Relaxed structures from a DFT study of a Si dangling bond (backed by two O and one Ge) near the interface of SiO2 on Ge(001)

They can include metastable forms and reference structures, such as a clean host or a free molecule. Learned potentials proposed many of the starting structures, and made any amorphous part.

A periodic cell (Ge192H7O142Si60, charge +1), relaxed in HSE06:
401
Lattice="11.3532 11.3532 0 -11.3532 11.3532 0 -0.0758 -0.4005 28.642" pbc="T T T"
O 0.045 5.672 0.326
O 0.007 17.003 0.327
O 6.321 10.625 0.421
O -5.728 11.203 0.353
Ge -1.494 10.093 0.614
Ge 9.657 10.114 0.69
Ge 6.824 6.838 0.828
Ge -4.407 6.874 0.785
Ge -1.041 4.39 0.877
Ge -1.054 15.701 0.87
Ge 3.621 3.647 1.006
Ge -6.866 10.041 1.019
Ge -4.65 12.44 1.004
Ge 3.66 15.056 1.001
Ge 1.18 6.785 1.099
Ge 4.647 9.871 1.075
Ge 6.878 12.421 1.095
Ge -9.412 13.168 1.096
Ge 2.026 13.211 1.059
Ge 1.131 18.121 1.097
Ge -2.885 5.487 2.134
Ge -0.155 8.557 2.122
Ge -2.889 16.85 2.105
Ge -0.24 19.894 2.102
Ge -2.902 11.247 2.242
Ge 0.058 2.757 2.337
Ge -5.71 8.331 2.29
Ge -8.519 11.278 2.348
Ge 2.964 11.31 2.298
Ge 5.45 14.028 2.313
Ge -5.895 14.064 2.314
Ge 0.073 14.059 2.294
Ge 2.725 5.44 2.404
Ge 2.726 16.822 2.409
Ge 5.635 8.2 2.49
Ge 8.566 11.319 2.485
Ge -1.515 7.028 3.577
Ge 1.393 9.824 3.578
Ge -1.457 12.658 3.636
Ge 7.057 15.44 3.602
Ge -4.334 15.477 3.596
Ge -1.557 18.374 3.583
Ge 1.286 21.19 3.598
Ge -4.259 9.763 3.691
Ge 4.191 18.298 3.697
Ge -1.391 1.411 3.804
Ge 4.126 6.864 3.819
Ge 7.092 9.77 3.777
Ge -7.137 12.62 3.847
Ge 1.337 4.131 3.892
Ge 4.244 12.618 3.889
Ge 1.33 15.467 3.857
Ge 2.717 19.746 5.048
Ge -0.129 5.629 5.12
Ge -2.872 8.36 5.12
Ge 2.718 8.395 5.112
Ge -5.689 11.175 5.148
Ge -0.018 11.235 5.055
Ge -2.904 14.075 5.052
Ge -5.703 16.843 5.142
Ge 5.64 16.866 5.075
Ge -0.132 16.968 5.096
Ge -0.021 22.588 5.146
Ge 5.665 11.178 5.217
Ge -8.567 14.04 5.234
Ge 2.776 14.05 5.228
Ge 8.443 14.113 5.151
Ge -2.868 19.703 5.172
Ge -4.312 6.942 6.516
Ge -7.188 9.78 6.505
Ge -1.435 9.797 6.501
Ge -4.284 12.637 6.524
Ge -1.524 15.515 6.504
Ge 1.33 18.34 6.525
Ge -1.513 4.2 6.558
Ge 1.315 6.992 6.565
Ge 4.167 9.773 6.555
Ge -9.987 12.627 6.608
Ge 1.339 12.62 6.568
Ge 7.073 12.642 6.582
Ge -7.123 15.458 6.595
Ge 4.232 15.484 6.562
Ge -4.32 18.294 6.556
Ge -1.448 21.152 6.553
Ge -0.079 2.738 7.943
Ge -5.761 8.355 7.911
Ge -2.868 11.213 7.927
Ge -0.086 14.088 7.92
Ge 2.773 16.908 7.937
Ge -2.922 5.568 8.004
Ge 2.776 5.552 7.953
Ge -0.074 8.404 8.004
Ge 5.598 8.354 7.953
Ge -8.568 11.193 7.984
Ge 2.758 11.204 7.979
Ge 8.479 11.208 7.977
Ge -5.707 14.029 7.99
Ge 5.629 14.056 7.993
Ge -2.909 16.89 7.987
Ge -0.052 19.741 7.998
Ge -4.336 9.789 9.321
Ge -1.478 12.658 9.34
Ge 1.362 4.122 9.378
Ge -1.5 6.979 9.422
Ge 4.192 6.953 9.384
Ge 1.347 9.815 9.422
Ge 7.015 9.785 9.358
Ge -7.146 12.609 9.395
Ge 4.189 12.621 9.386
Ge 9.882 12.662 9.361
Ge -4.309 15.467 9.41
Ge 1.356 15.473 9.357
Ge 7.037 15.481 9.416
Ge -1.489 18.311 9.406
Ge 4.194 18.314 9.364
Ge 1.36 21.161 9.419
Ge -0.074 -0.087 10.8
Ge 2.775 2.679 10.803
Ge -0.052 5.538 10.807
Ge 5.605 5.531 10.809
Ge -8.555 8.379 10.794
Ge -2.949 8.409 10.805
Ge 2.79 8.383 10.795
Ge 8.418 8.388 10.806
Ge -5.732 11.181 10.8
Ge 5.605 11.189 10.799
Ge -0.083 11.276 10.798
Ge -2.884 14.03 10.797
Ge 2.764 14.04 10.798
Ge 8.463 14.036 10.801
Ge -0.048 16.882 10.804
Ge 5.596 16.899 10.808
Ge -1.455 4.076 12.211
Ge 4.209 4.083 12.213
Ge -4.367 6.989 12.239
Ge 1.38 6.976 12.194
Ge 6.997 6.97 12.24
Ge -7.16 9.785 12.246
Ge 4.187 9.787 12.246
Ge -1.546 9.883 12.182
Ge 9.813 9.873 12.182
Ge -4.304 12.599 12.198
Ge 7.042 12.598 12.194
Ge -1.451 15.422 12.212
Ge 4.198 15.446 12.206
Ge 1.382 18.325 12.19
Ge 1.348 1.286 12.261
Ge 1.345 12.645 12.259
Ge -2.914 5.506 13.546
Ge -0.072 8.48 13.493
Ge -0.069 19.825 13.497
Ge 2.799 5.522 13.593
Ge -5.71 13.99 13.618
Ge 5.633 13.994 13.601
Ge -2.908 16.844 13.559
Ge 2.793 16.878 13.599
Ge -0.071 2.678 13.719
Ge -5.786 8.386 13.724
Ge 5.568 8.374 13.709
Ge -8.611 11.178 13.673
Ge -2.95 11.229 13.714
Ge 2.741 11.183 13.671
Ge 8.397 11.221 13.707
Ge -0.067 14.032 13.724
Ge -1.446 6.976 14.806
Ge -1.441 18.321 14.813
Ge -4.281 4.066 14.979
Ge -7.189 12.614 15.039
Ge 4.165 12.622 15.034
Ge -4.268 15.41 15.009
Ge 1.327 4.209 15.064
Ge 4.136 6.938 15.107
Ge 1.335 9.74 15.093
Ge 1.325 15.565 15.074
Ge 4.127 18.3 15.111
Ge 1.332 21.091 15.097
Ge -4.38 9.799 15.163
Ge 6.972 9.779 15.153
Ge -1.501 12.607 15.166
Ge 9.836 12.613 15.16
Ge 0.362 6.168 16.202
Ge 0.358 17.52 16.224
Ge 3.036 3.003 16.308
Ge 2.227 7.842 16.343
Ge -2.664 8.449 16.276
Ge 3.031 14.351 16.314
Ge 5.485 16.652 16.332
Ge -2.668 19.787 16.283
Ge -2.574 3.065 16.412
Ge -2.552 14.4 16.431
Ge -5.86 16.656 16.354
Ge 2.221 19.198 16.358
H -1.478 4.126 16.55
Ge -0.336 10.882 16.506
Ge 11.001 10.886 16.496
Ge -5.829 11.265 16.547
Ge 5.529 11.254 16.521
H -1.462 15.466 16.572
O -1.411 9.532 16.837
O -1.426 20.889 16.832
O 4.248 4.164 16.858
O 4.239 15.52 16.854
O -4.807 12.429 17.389
O 6.602 12.375 17.362
O -4.916 5.678 17.788
O -0.5 6.021 17.754
O -3.11 7.637 17.764
H 2.515 8.184 17.803
O -6.758 10.427 17.821
O 4.585 10.441 17.8
O -4.944 17.045 17.832
O -0.509 17.375 17.773
O -3.095 18.965 17.776
H 2.517 19.546 17.815
O 2.449 2.366 17.856
O 2.433 13.699 17.854
O -3.02 2.754 18.1
O -5.672 8.077 18.146
O 5.716 8.117 18.119
O -2.968 14.051 18.12
O -0.057 -0.035 18.191
O -0.028 11.304 18.203
Si -4.436 7.069 18.466
Si 6.918 7.085 18.486
Si -4.321 13.335 18.638
Si 7.018 13.32 18.608
O 1.244 4.504 18.79
O 1.167 15.789 18.806
Si -6.188 9.387 18.93
Si 5.155 9.403 18.91
O 5.847 14.337 19.009
O -5.409 14.434 19.054
Si 2.258 3.31 19.15
Si 0.127 5.593 19.176
Si 2.222 14.631 19.154
Si 0.105 16.93 19.197
O -2.407 10.648 19.286
O 8.944 10.601 19.306
Si 10.547 10.734 19.508
Si -0.809 10.767 19.521
O 3.605 4.04 19.618
O 3.558 15.398 19.595
O -4.931 10.001 19.706
O 6.381 10.037 19.721
O 0.776 6.905 19.869
O 4.027 8.887 19.924
O 7.29 12.475 19.948
O 0.808 18.223 19.875
O -0.312 20.6 19.89
O -7.299 8.922 19.984
O -0.352 9.284 19.96
O -4.101 12.465 19.972
O -0.981 4.933 20.127
O -4.093 6.998 20.065
O 7.231 7.043 20.094
Si 5.031 15.118 20.136
Si -3.717 10.918 20.181
Si 7.629 10.922 20.176
Si -6.275 15.155 20.181
O -1.017 16.322 20.167
O 1.736 2.417 20.391
O 1.748 13.736 20.412
O 5.609 16.552 20.511
O -5.761 16.601 20.619
O -0.494 0.388 20.731
O -0.522 11.812 20.718
Si 0.47 8.201 20.785
Si 0.488 19.537 20.763
O -1.791 2.634 21.198
Si -4.463 5.871 21.178
Si -1.777 4.243 21.336
O -3.282 4.789 21.312
Si 3.376 8.426 21.318
O 1.84 8.904 21.281
O -1.836 14.038 21.264
Si -4.476 17.304 21.252
O 1.847 20.244 21.288
Si -7.966 8.421 21.357
Si -1.801 15.649 21.397
O -3.297 16.221 21.391
O 3.36 6.808 21.496
O 4.977 14.317 21.541
O 3.366 18.151 21.483
O -6.328 14.311 21.559
O -3.454 10.624 21.738
O 7.877 10.646 21.738
O 1.698 15.911 21.842
Si -0.895 1.454 21.864
Si 1.651 2.915 21.93
O 1.709 4.561 21.857
Si -0.926 12.843 21.883
Si 1.641 14.267 21.941
O -0.273 7.666 22.128
O -0.294 19.028 22.094
O 0.372 2.175 22.547
Si 2.692 5.71 22.492
O 4.168 9.16 22.52
Si 2.672 17.07 22.477
O -7.194 9.1 22.604
O 0.349 13.556 22.56
O -1.042 4.592 22.741
O -4.851 6.381 22.676
O 6.522 6.511 22.749
O -1.057 16.002 22.795
O -8.49 13.82 22.883
O 2.845 13.833 22.912
Si -7.102 14.642 22.941
Si 4.23 14.663 22.935
Si -3.15 11.392 23.124
Si 8.199 11.416 23.115
O -1.67 12.017 23.059
O 9.684 12.025 23.05
O 3.902 4.862 23.171
O 3.879 16.231 23.169
O -4.163 12.626 23.348
O 7.191 12.656 23.35
O 1.788 6.578 23.515
O -6.499 11.518 23.534
O 4.828 11.578 23.502
O 1.76 17.944 23.485
Si 0.38 7.386 23.586
Si 0.37 18.786 23.556
Si 4.315 10.085 23.829
Si -7.005 10.034 23.909
O -6.197 14.091 24.135
O 5.166 14.139 24.12
Si -1.427 5.134 24.204
O -3.009 5.348 24.174
Si -4.292 6.297 24.201
Si -5.532 12.626 24.192
Si 5.811 12.666 24.172
O -3.02 16.792 24.238
O 0.648 20.241 24.181
O 0.626 8.818 24.277
O -3.363 10.331 24.317
O 7.974 10.35 24.3
Si -1.439 16.572 24.251
Si -4.306 17.733 24.293
O -0.646 6.519 24.472
O 2.874 10.243 24.526
O -0.656 17.962 24.486
O -3.846 7.781 24.611
O -8.432 10.22 24.625
O 7.482 7.84 24.808
O 5.448 9.452 24.801
O -5.854 9.416 24.879
Si -4.26 9.251 25.111
Si 7.03 9.343 25.121
Si -9.729 9.534 25.273
Si 1.656 9.52 25.28
O -1.119 4.111 25.425
O -5.215 5.667 25.401
O -1.134 15.561 25.478
O -5.248 17.064 25.457
O 6.093 12.367 25.746
O -5.223 12.334 25.759
O -3.05 13.817 26.043
O 8.324 13.757 26.088
O 2.319 8.38 26.224
O -10.58 10.596 26.153
O 0.821 10.571 26.192
O 2.162 19.695 26.227
Si -2.132 3.659 26.6
H -1.73 7.906 26.601
Si -2.168 15.053 26.614
O -3.832 9.34 26.681
O 7.3 9.695 26.68
Si -4.459 13.379 26.728
Si 6.894 13.361 26.737
Si -4.8 4.938 26.805
O -5.358 14.737 26.84
Si -4.855 16.28 26.84
O 6.047 14.744 26.907
O -3.173 4.878 26.95
O -3.226 16.245 27.02
Si -2.705 8.523 27.521
Si 2.533 8.377 27.812
Si -10.677 10.818 27.752
Si 0.865 10.865 27.781
Si 2.386 19.73 27.815
O -1.41 3.209 27.965
O 1.689 12.231 28.033
O -1.432 14.55 27.953
O -5.399 5.715 28.101
O -9.903 12.188 28.104
O 7.185 12.639 28.149
H 3.853 3.617 28.205
O 5.863 5.591 28.188
O -7.471 8.839 28.179
O 4.066 8.772 28.181
Si 7.471 9.322 28.214
O -4.117 12.768 28.168
H 3.942 15.007 28.208
O 2.127 6.952 28.408
O 10.534 10.867 28.359
O 2.048 18.279 28.398
O -3.334 7.46 28.541
O 7.357 7.756 28.453
O -9.978 9.505 28.451
O 1.606 9.561 28.459
O -0.539 10.991 28.56

A periodic cell (Ge192H7O142Si60, net moment 1 μB), relaxed in HSE06:
401
Lattice="11.3532 11.3532 0 -11.3532 11.3532 0 -0.0758 -0.4005 28.642" pbc="T T T"
O -0.022 5.697 0.376
O -5.716 11.211 0.372
O 5.636 11.209 0.374
O -0.017 17.048 0.376
Ge -1.512 10.11 0.629
Ge 9.861 10.1 0.644
Ge -4.419 6.866 0.8
Ge -4.413 18.226 0.798
Ge -1.074 4.374 0.885
Ge -1.071 15.728 0.886
Ge 3.655 3.683 1.044
Ge -6.842 10.039 1.044
Ge 4.509 10.038 1.047
Ge -4.66 12.459 1.04
Ge 6.694 12.455 1.042
Ge 3.658 15.033 1.044
Ge 1.142 6.785 1.134
Ge -9.352 13.195 1.099
Ge 2.003 13.194 1.097
Ge 1.15 18.134 1.134
Ge -2.917 5.466 2.157
Ge -0.181 8.572 2.15
Ge -2.915 16.821 2.155
Ge -0.168 19.915 2.16
Ge 0.056 2.729 2.3
Ge -5.703 8.327 2.321
Ge 5.652 8.328 2.322
Ge -2.91 11.261 2.265
Ge 8.443 11.263 2.275
Ge 0.057 14.08 2.299
Ge 2.721 5.462 2.42
Ge -8.502 11.284 2.365
Ge 2.849 11.284 2.366
Ge -5.888 14.075 2.366
Ge 5.467 14.072 2.368
Ge 2.725 16.811 2.422
Ge -1.541 7.024 3.578
Ge 1.325 9.835 3.643
Ge -1.541 18.375 3.581
Ge 1.33 21.191 3.648
Ge 4.188 6.938 3.715
Ge -4.257 9.767 3.714
Ge 7.095 9.768 3.719
Ge -1.462 12.675 3.654
Ge 9.891 12.679 3.66
Ge -4.327 15.467 3.653
Ge 7.026 15.465 3.656
Ge 4.188 18.291 3.716
Ge 1.323 4.118 3.875
Ge -7.135 12.62 3.875
Ge 4.218 12.618 3.876
Ge 1.323 15.469 3.874
Ge -0.137 5.622 5.107
Ge -2.877 8.359 5.14
Ge 2.738 8.394 5.081
Ge -0.06 11.245 5.102
Ge 11.293 11.246 5.103
Ge -2.9 14.068 5.092
Ge 8.453 14.071 5.098
Ge -5.719 16.887 5.116
Ge 5.634 16.887 5.117
Ge -0.136 16.973 5.108
Ge -2.877 19.712 5.141
Ge 2.741 19.746 5.084
Ge -5.686 11.176 5.173
Ge 5.665 11.175 5.176
Ge -8.581 14.046 5.236
Ge 2.772 14.045 5.237
Ge -1.519 4.172 6.527
Ge -4.32 6.957 6.543
Ge 1.329 6.989 6.537
Ge 7.033 6.956 6.543
Ge -7.178 9.78 6.533
Ge -1.46 9.802 6.532
Ge 4.172 9.779 6.534
Ge -1.519 15.521 6.523
Ge 1.329 18.341 6.537
Ge -1.46 21.155 6.532
Ge 1.331 1.277 6.585
Ge -4.284 12.635 6.551
Ge 1.331 12.629 6.584
Ge 7.068 12.635 6.553
Ge -7.133 15.486 6.573
Ge 4.22 15.485 6.574
Ge -0.087 2.743 7.94
Ge -5.757 8.364 7.944
Ge 5.595 8.364 7.944
Ge -0.087 14.094 7.939
Ge -2.92 5.551 7.986
Ge 2.767 5.557 7.951
Ge -0.063 8.4 7.989
Ge -8.59 11.203 7.97
Ge -2.882 11.211 7.963
Ge 2.761 11.202 7.971
Ge 8.472 11.211 7.963
Ge -5.72 14.05 7.979
Ge 5.632 14.051 7.98
Ge -2.92 16.902 7.984
Ge 2.767 16.91 7.952
Ge -0.063 19.752 7.989
Ge 1.354 4.127 9.374
Ge -1.495 6.97 9.403
Ge 4.189 6.961 9.376
Ge -4.342 9.792 9.353
Ge 1.348 9.815 9.415
Ge 7.01 9.792 9.352
Ge -7.162 12.622 9.379
Ge 4.19 12.622 9.379
Ge -1.48 12.662 9.354
Ge 9.874 12.663 9.353
Ge -4.318 15.476 9.406
Ge 1.354 15.479 9.374
Ge 7.036 15.477 9.406
Ge -1.496 18.321 9.402
Ge 4.19 18.315 9.376
Ge 1.35 21.168 9.414
Ge -0.079 -0.079 10.798
Ge 2.768 2.685 10.798
Ge -0.056 5.541 10.806
Ge 5.598 5.539 10.806
Ge -8.563 8.389 10.791
Ge -2.939 8.4 10.805
Ge 2.789 8.388 10.792
Ge 8.414 8.398 10.802
Ge -5.75 11.194 10.799
Ge 5.602 11.194 10.798
Ge -0.081 11.274 10.8
Ge -2.893 14.038 10.797
Ge 2.767 14.038 10.799
Ge 8.461 14.039 10.796
Ge -0.056 16.894 10.805
Ge 5.599 16.893 10.805
Ge -1.46 4.079 12.211
Ge 4.201 4.089 12.208
Ge -4.362 6.979 12.233
Ge 1.377 6.982 12.189
Ge 6.991 6.981 12.233
Ge -7.172 9.794 12.246
Ge 4.181 9.795 12.245
Ge -1.545 9.883 12.184
Ge 9.809 9.881 12.18
Ge -4.312 12.602 12.193
Ge 7.042 12.603 12.191
Ge -1.46 15.432 12.211
Ge 4.202 15.443 12.207
Ge 1.378 18.335 12.188
Ge 1.348 1.292 12.26
Ge 1.345 12.646 12.262
Ge -0.067 8.487 13.497
Ge -0.067 19.84 13.496
Ge -2.915 5.504 13.556
Ge 2.791 5.527 13.588
Ge -5.717 13.991 13.608
Ge 5.638 13.993 13.607
Ge -2.915 16.858 13.555
Ge 2.792 16.881 13.588
Ge -0.072 2.684 13.714
Ge -5.789 8.379 13.703
Ge 5.563 8.382 13.703
Ge -8.613 11.189 13.683
Ge -2.958 11.231 13.712
Ge 2.738 11.189 13.682
Ge 8.396 11.23 13.706
Ge -0.073 14.038 13.718
Ge -1.439 6.979 14.805
Ge -1.439 18.332 14.805
Ge -4.282 4.063 14.994
Ge -7.18 12.62 15.049
Ge 4.171 12.622 15.045
Ge -4.283 15.417 14.991
Ge 1.323 4.214 15.064
Ge 4.126 6.948 15.097
Ge -4.389 9.784 15.147
Ge 1.327 9.751 15.107
Ge 6.965 9.787 15.146
Ge 1.324 15.57 15.063
Ge 4.128 18.299 15.098
Ge 1.328 21.104 15.107
Ge -1.511 1.266 15.158
Ge -1.513 12.622 15.165
Ge 0.364 6.175 16.208
Ge 0.365 17.53 16.209
Ge 3.031 3.007 16.308
Ge 5.474 5.302 16.329
Ge 2.226 7.85 16.347
Ge -2.663 8.453 16.265
Ge 3.033 14.363 16.305
Ge 5.476 16.655 16.335
Ge 2.228 19.204 16.347
Ge -2.664 19.807 16.263
Ge -2.564 3.062 16.419
Ge -2.571 14.42 16.424
Ge -0.352 10.902 16.515
Ge 11 10.901 16.513
Ge -5.822 11.244 16.544
Ge 5.531 11.251 16.54
H -1.476 4.131 16.558
H -1.484 15.49 16.569
O -1.442 9.564 16.841
O -1.442 20.916 16.84
O 4.222 4.185 16.875
O 4.225 15.536 16.882
O -4.721 12.346 17.374
O 6.619 12.366 17.371
O -3.098 18.98 17.748
O 2.429 2.345 17.844
O -4.923 5.695 17.785
O -0.495 6.042 17.764
O -3.096 7.629 17.752
H 2.523 8.182 17.808
O -6.752 10.444 17.845
O 4.602 10.445 17.838
O 2.426 13.699 17.838
O -4.925 17.044 17.781
O -0.488 17.397 17.768
H 2.525 19.537 17.807
O -2.98 2.719 18.111
O -5.644 8.111 18.137
O 5.706 8.108 18.128
O -3.001 14.088 18.114
O -0.071 -0.018 18.213
O -0.065 11.332 18.216
Si -4.427 7.082 18.457
Si 6.923 7.079 18.451
Si -4.314 13.296 18.618
Si 7.049 13.301 18.619
O 1.241 4.496 18.762
O 1.28 15.876 18.752
Si -6.181 9.397 18.947
Si 5.17 9.394 18.937
O -5.494 14.313 19
O 5.897 14.343 19.012
Si 2.219 3.28 19.141
Si 2.224 14.634 19.136
Si 0.134 5.586 19.176
Si 0.155 16.946 19.175
O -2.397 10.587 19.355
O 8.954 10.576 19.359
Si -0.796 10.74 19.539
Si 10.555 10.742 19.538
O 3.569 3.969 19.657
O 6.405 10.009 19.747
O 3.582 15.286 19.673
O -4.945 10.016 19.753
O 0.809 6.874 19.888
O -0.283 9.257 19.908
O 0.819 18.238 19.89
O -0.272 20.617 19.909
O -7.291 8.891 19.985
O 4.054 8.891 19.971
O -4.052 12.464 19.968
O 7.298 12.456 19.963
O -0.976 4.917 20.119
O -4.088 7.014 20.057
Si -6.288 15.088 20.146
O -0.941 16.257 20.12
O -4.095 18.365 20.051
Si -3.712 10.913 20.221
Si 7.637 10.906 20.219
Si 5.085 15.097 20.158
O 1.647 2.407 20.373
O 1.617 13.773 20.358
O -5.727 16.543 20.474
O 5.607 16.569 20.482
O -0.501 0.392 20.767
Si 0.503 8.186 20.782
O -0.494 11.739 20.772
Si 0.511 19.547 20.786
O -1.802 2.638 21.224
Si -4.466 5.883 21.163
O -1.788 13.99 21.229
Si -4.457 17.225 21.153
Si -1.781 4.25 21.337
O -3.284 4.802 21.295
O 1.866 8.88 21.31
Si -1.759 15.602 21.336
O -3.259 16.162 21.283
O 1.873 20.241 21.319
Si -7.943 8.408 21.373
Si 3.404 8.404 21.358
O 3.38 6.781 21.491
O 3.379 18.139 21.509
O -6.276 14.315 21.567
O 5.121 14.333 21.584
O 7.861 10.648 21.789
O -3.479 10.651 21.788
Si -0.909 1.46 21.897
Si 1.628 2.908 21.916
O 1.691 4.552 21.851
Si -0.897 12.81 21.901
Si 1.63 14.263 21.904
O 1.695 15.907 21.852
O -0.279 7.679 22.113
O -0.275 19.037 22.113
Si 2.68 5.698 22.483
Si 2.679 17.051 22.494
O 0.363 2.18 22.577
O 6.492 6.377 22.647
O -7.155 9.098 22.604
O 4.191 9.097 22.588
O 0.376 13.529 22.581
O -1.046 4.617 22.735
O -4.862 6.395 22.657
O -1.032 15.973 22.737
O -8.478 13.794 22.811
O 2.892 13.786 22.772
Si -7.103 14.63 22.923
Si 4.259 14.631 22.922
O -1.672 12.032 23.089
O 9.671 12.032 23.084
O 3.881 4.842 23.163
Si -3.158 11.422 23.169
Si 8.185 11.422 23.168
O 3.878 16.191 23.172
O -4.167 12.66 23.397
O 7.179 12.66 23.4
O 1.777 6.582 23.493
O 1.769 17.928 23.504
Si 0.377 7.407 23.574
O -6.487 11.515 23.564
O 4.865 11.507 23.564
Si 0.373 18.763 23.578
Si -6.996 10.027 23.919
Si 4.351 10.019 23.907
O -6.234 14.091 24.147
O -3.016 16.712 24.148
Si -1.435 5.161 24.198
O -3.017 5.373 24.154
Si -4.293 6.33 24.181
O 0.63 8.845 24.247
Si -5.544 12.64 24.23
Si 5.802 12.634 24.235
O 5.104 14.081 24.159
Si -1.431 16.516 24.198
Si -4.288 17.675 24.169
O 0.635 20.203 24.245
O -3.374 10.373 24.372
O 7.969 10.372 24.372
O -0.654 6.547 24.462
O 7.534 7.812 24.531
O -0.667 17.912 24.463
O -3.829 7.817 24.562
O -8.44 10.2 24.601
O 2.908 10.195 24.592
O -5.858 9.412 24.903
O 5.488 9.39 24.882
Si 7.085 9.242 25.109
Si -4.261 9.257 25.129
Si -9.712 9.515 25.302
Si 1.639 9.513 25.299
O -1.131 4.141 25.417
O -5.22 5.729 25.388
O -1.123 15.5 25.419
O -5.215 17.089 25.384
O -5.253 12.377 25.805
O 6.097 12.367 25.808
O -3.05 13.807 26.071
O 8.3 13.8 26.072
O 2.224 8.339 26.244
O -10.541 10.59 26.19
O 0.81 10.589 26.188
O 2.224 19.69 26.244
Si -2.151 3.691 26.592
H -1.734 7.897 26.63
Si -2.146 15.05 26.591
O -3.848 9.301 26.701
O 7.478 9.264 26.688
Si -4.816 4.981 26.789
Si -4.471 13.422 26.762
Si 6.879 13.414 26.764
O -5.335 14.808 26.848
O 6.014 14.798 26.85
Si -4.809 16.343 26.785
O -3.187 4.915 26.937
O -3.181 16.277 26.934
Si 8.658 8.505 27.527
Si -2.71 8.51 27.554
Si 2.442 8.358 27.835
Si -10.535 10.863 27.788
Si 0.815 10.867 27.786
Si 2.446 19.71 27.835
O -1.414 3.241 27.946
O -1.412 14.597 27.946
O -5.409 5.754 28.089
O 5.953 5.767 28.084
O -9.685 12.205 28.072
O 1.671 12.205 28.069
H 3.93 3.638 28.249
O -7.405 8.79 28.212
O 3.943 8.79 28.215
O -4.151 12.829 28.212
O 7.204 12.822 28.213
H 3.931 14.99 28.249
O 2.048 6.919 28.408
O 2.057 18.271 28.411
O -9.878 9.52 28.464
O 1.469 9.52 28.462
O -0.605 11.025 28.534
O 10.751 11.016 28.538
O -3.32 7.451 28.589
O -3.306 18.821 28.593
